First-principles data

With RPBE, we obtain for the monoclinic Rh₄GeSbAs₂(001) surface [Pm, monoclinic] a DFT (RPBE) adsorption energy for H* of 0.00 eV.

With HSE, we obtain for monoclinic Cd₂TeO₅ [C2/c, monoclinic] a calculated bandgap of 2.2 eV.

Calculations on Au2InAl2Sn [P4/nmm] with r²SCAN yield a formation enthalpy of -0.3 eV atom⁻¹.

With r²SCAN, we obtain for NdThGeTaO8 [I-4] a volume per atom of 13 Å^3/atom.